DFT results

With HISS, we obtain for La on Hf's site near the interface of monoclinic HfO2(001) on amorphous SiO2 (0.9 Å into the monoclinic HfO2 from interface 2, at a site bonded to 7 O, Fermi level at the VBM of monoclinic HfO2, against double hcp La and hcp Hf) (remark: one site in one model; a hybrid's energy for a metal is a doubtful reference; not checked against measurements) a ΔHf (q = +1) of 0.83 eV, a ΔHf (q = 0) of 2.84 eV and a ΔHf (q = -1) of 4.88 eV.
Calculations on Zn in place of Si near the interface of amorphous SiO2 atop amorphous InGaZnO4 in model 2 (1.9 Å into the amorphous SiO2 from interface 2, at a site bonded to 4 O, Fermi level at the VBM of amorphous InGaZnO4, against hcp Zn and Si) with r²SCAN (remark: one site in one model; includes a wider rearrangement of the stack; not checked against measurements) yield a ΔHf (q = 0) of 7.41 eV and a ΔHf (q = -1) of 8.17 eV.
With r2SCAN+rVV10//rev-vdW-DF2, we obtain for AlBr2 adsorbed on Al-terminated D023-ZrAl3(110) (remark: the same calculation in rev-vdW-DF2 missed its lab check) a formation energy E_f with respect to solid aluminum and gaseous HBr and H2 of -3.67 eV.
With r2SCAN+rVV10//rev-vdW-DF2, we obtain for O* on Mo(110) with 5.3 pre-adsorbed I* per nm² (1.12 nm² surface supercell) (remark: the same calculation in rev-vdW-DF2 missed its lab check on clean surfaces) a formation energy with H2O(g) and H2(g) as reference states of -1.61 eV and a change in E_ads with respect to the pristine surface (positive = less strongly bound) of 0.31 eV.
Calculations on CHOH adsorbed on the MeCp-precovered Rh(111) surface (1.9 MeCp/nm²) (1.57 nm² surface supercell) with r2SCAN+rVV10//rev-vdW-DF2 (remark: the same calculation in rev-vdW-DF2 missed its lab check on clean surfaces; the slab's lower magnetic state isn't used) yield a reaction energy to form it from the gases CH4, H2O and H2 of 1.30 eV.
Calculations on atomic N adsorbed on Ru(0001) precovered with 1.9 (MeCp) per nm² (1.59 nm² cell) with r2SCAN+rVV10//rev-vdW-DF2 (remark: the same calculation in rev-vdW-DF2 missed its lab check on clean surfaces) yield a formation energy with NH3(g) and H2(g) as reference states of -0.38 eV.
With rev-vdW-DF2, we obtain for SiH2I on the Ni-terminated (100) surface of δ-Ni2Si (axes b < a < c) bearing 5.7 I atoms per nm² (1.05 nm² surface supercell) (remark: this method missed its lab check on clean surfaces; an adsorbed state may be short-lived) a reaction energy to form it from the gases SiH4, HI and H2 of -1.54 eV.
Calculations on Ga_i near the a-Al2O3/a-InGa3Zn2O8 interface (6.8 Å into the amorphous InGa3Zn2O8 from interface 1, bonded to 4 O at charge +3, bonded to 1 In + 3 O at charge +1, Fermi level at the VBM of amorphous InGa3Zn2O8, against α-Ga) with HISS (remark: one site in one model; includes a wider rearrangement of the stack; a hybrid's energy for a metal is a doubtful reference; not checked against measurements) yield a ΔHf (q = +2) of -5.67 eV.
With rev-vdW-DF2, we obtain for atomic H adsorbed on Al/Cu-terminated θ-CuAl2(101) (remark: this method missed its lab check) a ΔEf (vs. H2(g)) of -0.25 eV.
Calculations on SiCl adsorbed on a silicon-terminated Mo3Si(110) slab precovered with 11.8 oxygen atoms per nm² (1.35 nm² surface supercell) with rev-vdW-DF2 (remark: this method missed its lab check on clean surfaces; the surface itself rearranges; the layer rearranges into a higher form than its reference, and a lower one may exist; an adsorbed state may be short-lived; the layer has a lower arrangement that the search missed) yield a reaction energy to form it from the gases SiH4, HCl and H2 of -0.69 eV.
With r²SCAN, we obtain for interstitial oxygen near the interfaces of a ZrO2/SiO2 bilayer dielectric on Si(001) (4.7 Å into the amorphous ZrO2 from interface 3, the second interface of SiO2 with ZrO2, bonded to 1 Si + 2 Zr at charge -2, Fermi level at the VBM of Si, against O2 molecules) (remark: one site in one model; includes a wider rearrangement of the stack; the defect moves or rebonds away from this site; not converged with the cell's size; not checked against measurements) a ΔHf (q = -2) of -3.23 eV.
Calculations on the S_O defect near the amorphous HfO2/1L WS2 interface (1.3 Å into the amorphous HfO2 from interface 1, at a site bonded to 3 Hf, Fermi level at the VBM of monolayer WS2, against orthorhombic S8 and O2 molecules) with HSE06+D3(BJ) (remark: one site in one model; includes a wider rearrangement of the stack; not checked against measurements) yield a ΔHf (q = +2) of 1.12 eV.
Calculations on interstitial H in amorphous In-Mg-Zn oxide (In:Mg:Zn = 3:1:2) (mean over sites, Fermi level at the conduction band minimum, against ½H2) with HSE06 (relaxed in HSE06) (remark: a learned potential made the glass; not checked against measurements; some of its traps are shallow in r2SCAN, and may ionise in a larger cell) yield a charged-state formation energy (q = -1) of 0.55 eV.
With optB88-vdW//rev-vdW-DF2, we obtain for CH3CH(CH2)NCHCH on (010)-oriented NiSi with a mixed Ni/Si terminating layer (crystal axes chosen so that b < a < c) (remark: the same calculation in rev-vdW-DF2 missed its lab check) a reaction energy to form it from the gases CH4, NH3 and H2 of 3.07 eV.
Calculations on Al(CH3)2 adsorbed on Al/Ni-terminated NiAl(110) precovered with 3.0 (EtCp) per nm² (1.64 nm² cell) with RPBE//rev-vdW-DF2 (remark: the same calculation in rev-vdW-DF2 missed its lab check on clean surfaces) yield a formation energy E_f with respect to solid aluminum and gaseous CH4 and H2 of 1.56 eV.
With optB88-vdW//rev-vdW-DF2, we obtain for cyclo-CCH2CH2CHCCHCH2CH adsorbed on Pt(111) (remark: the same calculation in rev-vdW-DF2 missed its lab check) a formation energy with CH4(g) and H2(g) as reference states of 6.96 eV.